DFT results

crystal & system & theory & remark & initial-state ΔBE(In 1s) vs. the In mean in the defect-free film [eV] & In 1s binding energy shift without final-state effects, relative to the same atom in the absence of the defect [eV] \\
\hline
non-crystalline InGaZnO₄ formed by cooling at 3 kelvin per picosecond & In atom (bonded to 5 O and 1 H; to 6 O without the defect; 2.13 Å from the defect) at an O vacancy holding one H (charge +1; as H on metal; the missing O was bonded to 3 In; nearest metals In at 2.1 Å, In at 2.1 Å, In at 2.2 Å, Zn at 2.9 Å and Ga at 3.4 Å) & DFT-r2SCAN & not checked against measurements; a learned potential made the glass; without the cell's charged background, about 0.2 eV higher per unit of positive charge; with the core hole its sign may differ & 0.28 & 0.67 \\